Q: What does r2SCAN+U give for Ba2 Cl1 F7 Mn1 Ni1 (P21/m, no. 11)?
A: The electron effective mass me* along the b direction is 11 m_e, the me* (5° from c*) is 16 m_e and the electron effective mass in a direction tilted 5 degrees from the a axis is 37 m_e.

Q: What does r2SCAN+U give for Ca2 O6 V1 Zr1 (C2/m, no. 12)?
A: The B/G ratio is 2.02, the longitudinal wave velocity is 8.15 km/s, the sound velocity vT (shear mode) is 4.45 km/s, the mean sound speed is 4.96 km/s, the characteristic Debye temperature Θ is 647 K and the minimum lattice thermal conductivity κ_min is 1.8 W m⁻¹ K⁻¹.

Q: What does r2SCAN give for Mg4RhPd2 (Cmmm)?
A: The interband imaginary permittivity ε″ at 0.5 eV is 48, the interband imaginary permittivity ε″ at 0.75 eV is 60, the interband imaginary permittivity ε″ at 1 eV is 44, the interband imaginary permittivity ε″ at 1.25 eV is 24, the interband imaginary permittivity ε″ at 1.5 eV is 17 and the interband imaginary permittivity ε″ at 2 eV is 12.

Q: What does r2SCAN shifted to the HSE06 gap give for Au2 Ba5 O8 (I4/mmm, no. 139)?
A: The absorption threshold for vertical transitions at α = 1 μm⁻¹ is 3.73 eV, the calculated energy difference ΔE (absorption onset minus band gap) is 0.87 eV, the absorption threshold for vertical transitions at α = 10 μm⁻¹ is 4.56 eV, the α_dir(589 nm) is 0.00 per μm and the ideal solar cell efficiency for a 0.5 μm thick absorber with direct absorption only is 1.0 %.